Computed values

[r²SCAN] tetragonal As2 Eu4 O1 (I4/mmm): total magnetic moment per atom = 4.00 μ_B/atom
[r²SCAN] monoclinic Cr1 Mn3 Na2 P3 (C2/c): total magnetic moment per atom = 0.00 μ_B/atom
[r²SCAN] hexagonal Mn1 S2 Zr1 (P6_3/mmc): mass density = 5.02 g cm⁻³, energy relative to competing phases = 37 meV per atom, energy of cohesion = 5.16 eV/atom, D(EF) = 0.07 per eV per atom
[r²SCAN] trigonal Ca1 F6 Li1 Ti1 (P-31c): cell volume per atom = 12.6 Å3/atom